[DFT-PBEsol] Cu [Fm-3m], adsorbed atomic I on the (100) surface, unreconstructed, with the step along [011], on the vicinal (9 -1 1) surface with terraces 11.4 Å wide, one I per 7.6 Å of step, with I in the terrace's middle, bonded to 2 Cu of the terrace (remark: not checked against measurements; on a coarse k-mesh; may be a saddle): energy relative to the most stable mid-terrace site = 0.31 eV